Computed values

Within BEEF-vdW, neutral interstitial chlorine (Cl(i)) in Li2AgMnCl6 (P1, no. 1) (30-atom cell, from the pure elements) (remark: doubtful: it includes the strain energy of another functional's geometry) is found to have a formation energy of 1.6 eV.